DFT results

ZrNb7 [R-3m], (10-14) surface / r2SCAN / surface energy: 2.35 J/m2
BeO3Sr2 [C2/c], (130) surface plane / r2SCAN / surface energy: 0.74 J/m2
C6F8 [P21/c], (001) surface plane / r2SCAN+D4 / surface energy: 0.06 J/m2
AgCd2InSe4 [I-42m], (102) surface plane / r2SCAN+rVV10 / surface energy: 0.49 J/m2
Ba2OTe [P4/nmm], (111) surface plane / r2SCAN (remark: perhaps lowered by a distortion) / surface energy: 0.27 J/m2
Ti8O13 [C2/m], (40-3) surface / r2SCAN / surface energy: 1.11 J/m2
Mg3WN4 [Pmn21], (120) surface / r2SCAN / surface energy: 1.34 J/m2
Hf2Ta2Al3 [P6/mmm], (0001) surface / r2SCAN / surface energy: 2.30 J/m2
Fe3In3Sn4 [Im-3m], (110) surface plane / r2SCAN (remark: perhaps lowered by a distortion) / surface energy: 0.77 J/m2
thiospinel CuS4Ti2, (310) surface plane / r2SCAN / surface energy: 0.69 J/m2
BaClN3 [P21/m], (001) surface plane / r2SCAN / surface energy: 0.19 J/m2
Zn2GeS4 [I-4], (103) surface / r2SCAN (remark: may be polar) / surface energy: 0.64 J/m2
MnTl3 [P42/mnm], (212) surface plane / r2SCAN / surface energy: 0.47 J/m2
CuSSeY [P3m1], (0001) surface plane / r2SCAN (remark: may be polar) / surface energy: 0.47 J/m2
Ca5P8 [C2/m], (131) surface plane / r2SCAN / surface energy: 0.64 J/m2
AgCuI2 [I-42d], (112) surface plane / r2SCAN+rVV10 / surface energy: 0.24 J/m2
Ba4BiInO8 [Cmmm], (010) surface plane / r2SCAN / surface energy: 0.62 J/m2
HKS3 [P21], (101) surface plane / r2SCAN+rVV10 / surface energy: 0.31 J/m2
As2SrZn2 [P-3m1], (10-12) surface plane / r2SCAN / surface energy: 0.62 J/m2
CoFe5 [Cmmm], (150) surface plane / r2SCAN / surface energy: 2.66 J/m2
BaInO3 [Pm-3m], (221) surface plane / r2SCAN / surface energy: 0.85 J/m2
H4MgSr [Cmc21], (010) surface plane / r2SCAN / surface energy: 0.39 J/m2
dimorphite (As4S3) [Pnma], (201) surface plane / r2SCAN+D4 / surface energy: 0.15 J/m2
F3InSn [Cm], (11-2) surface plane / r2SCAN+rVV10 / surface energy: 0.23 J/m2